Within r2SCAN meta-GGA, Ba$_3$IrO$_6$ [#225] is found to have a computed lowest direct bandgap of 0.79 eV and a computed band gap in the presence of spin-orbit coupling of 0.67 eV.
Within r2SCAN meta-GGA, LaCoGe [#129] (remark: metallic, and in good metals electrons carry most of the heat) is found to have a bulk modulus divided by modulus of rigidity of 1.80, a longitudinal wave speed c$_L$ of 3.91 km s⁻¹, a shear-wave speed c$_s$ of 2.21 km s⁻¹, a mean sound speed of 2.45 km s⁻¹, a Debye temperature T$_D$ of 264 K and a κ$_{min}$ of 0.61 W/m-K.
Co$_2$Ni$_5$Pd$_4$ [#12] was studied in r2SCAN meta-GGA, where its ħω_p equals 5.49 eV, its r.m.s. Fermi speed equals 3.93 ×10⁵ m/s, its product of electrical resistivity ρ and carrier mean free path λ equals 9.03 ×10⁻¹⁶ Ω m², its minimum plasma energy ħω_p equals 5.19 eV, its maximum plasma frequency equals 5.71 eV and its ρλ product along the best axis equals 8.05 ×10⁻¹⁶ Ω m².
iron monoaluminide [#8] was studied in r2SCAN meta-GGA, where its mean atoms-in-molecules (AIM) charge on Fe equals -1.05 e and its mean atoms-in-molecules (AIM) charge on Al equals 1.05 e.